| crystal | system | functional | remark | result |
|---|---|---|---|---|
| amorphous InGaZnO4 with 6.9 OH per nm² | band of the Ga-O stretch of O bonded to Ga and Si (mixed with the Si-O stretch of O bonded to Ga and Si; 2 modes per cell) at the reacting site after the step O-H* + O-SiH3* → (O)2SiH2* + H2 (earlier: SiH3(NiPr2) binds at O-H and loses NiPr2 as HNiPr2), 1.2 nm² cell | r2SCAN+rVV10 | such values missed their lab check in r2SCAN+rVV10; one small patch, and a learned potential made the glass; the product may have lower forms | lowest harmonic normal-mode frequency within the band 536 cm-1; harmonic vibrational frequency of the band's highest mode 562 cm-1; vibrational wavenumber (harmonic, probing field normal to the surface) 549 cm-1; harmonic frequency ω as probed by a surface-parallel IR field 554 cm-1 |
| uncovered (111) face of iridium | band of the Ir-H stretch of IrH bonded to 9 Ir (2 modes per cell) at the reacting site after the step H2 → H* + H* (H2 dissociates at a bond to H), 1.0 nm² cell | r2SCAN+rVV10 | such values missed their lab check in r2SCAN+rVV10; the product may have lower forms | lowest harmonic normal-mode frequency within the band 2195 cm-1; harmonic vibrational frequency of the band's highest mode 2199 cm-1 |
| otherwise H-passivated (110) surface of Si | band of the bend of SiH bonded to three Si (8 modes per cell) at the reacting site after the step GeCl4(g) → GeCl3* + Cl* (at two bonded surface atoms (bare Si and bare Si)), 1.3 nm² cell | r2SCAN+rVV10 | the product may have lower forms | lowest harmonic normal-mode frequency within the band 603 cm-1; harmonic vibrational frequency of the band's highest mode 664 cm-1 |
| β-Si3N4(0001) functionalized with OH at 6.0/nm² and NH at 6.0/nm² | band of the bend of OH bonded to Si (3 modes per cell) at the reacting site after the step O-H* + Hf(NMe2)4 → O-Hf(NMe2)3* + HNMe2, 1.5 nm² cell | r2SCAN+rVV10 | such values missed their lab check in r2SCAN+rVV10; the product may have lower forms | lowest harmonic normal-mode frequency within the band 1014 cm-1; harmonic vibrational frequency of the band's highest mode 1050 cm-1; vibrational wavenumber (harmonic, probing field normal to the surface) 1044 cm-1; harmonic frequency ω as probed by a surface-parallel IR field 1025 cm-1 |
| H-terminated Ge(111) (one H per surface Ge atom) | band of the bend of GeH bonded to three Ge (10 modes per cell) at the reacting site before the step Ge-H* + MoO2Cl2 → Ge-MoO2Cl* + HCl, 1.2 nm² cell | r2SCAN+rVV10 | - | lowest harmonic normal-mode frequency within the band 563 cm-1; harmonic vibrational frequency of the band's highest mode 577 cm-1 |
| hydroxyl-terminated monoclinic HfO2(-111) with 2.3 terminal and 2.3 bridged OH per nm² | band of the torsion of OH bonded to Hf (mixed with the Hf-O stretch of OH bonded to Hf; motion of the slab's own bonds; 3 modes per cell) at the reacting site before the step O-H* + HfI4 → O-HfI3* + HI, 1.3 nm² cell | r2SCAN+rVV10 | such values missed their lab check in r2SCAN+rVV10; less sure, as it couples to atoms that were held | lowest harmonic normal-mode frequency within the band 528 cm-1; harmonic vibrational frequency of the band's highest mode 536 cm-1 |
| hydroxylated α-cristobalite SiO2(101) (single silanols, 4.9 OH/nm²) | band of the bend of OH bonded to Si (mixed with the Si-O stretch of OH bonded to Si; 3 modes per cell) at the reacting site after the step Al-O-H* + HfCl4 → Al-O-HfCl3* + HCl (earlier: AlMe3 monomer binds at O-H and loses Me as CH4, then H2O replaces the grafted group's Me with OH, releasing CH4 (twice)), 1.6 nm² cell | r2SCAN+rVV10 | such values missed their lab check in r2SCAN+rVV10; the product may have lower forms | lowest harmonic normal-mode frequency within the band 863 cm-1; harmonic vibrational frequency of the band's highest mode 885 cm-1; vibrational wavenumber (harmonic, probing field normal to the surface) 882 cm-1; harmonic frequency ω as probed by a surface-parallel IR field 876 cm-1 |
| hydroxylated monoclinic ZrO2(001), with 7.5 bridging OH per nm² | band of the bend of OH bonded to two Zr (the 2nd highest in wavenumber of 3 such; 4 modes per cell) at the reacting site before the step O-H* + HfCl4 → O-HfCl3* + HCl, 1.1 nm² cell | r2SCAN+rVV10 | such values missed their lab check in r2SCAN+rVV10 | lowest harmonic normal-mode frequency within the band 691 cm-1; harmonic vibrational frequency of the band's highest mode 703 cm-1 |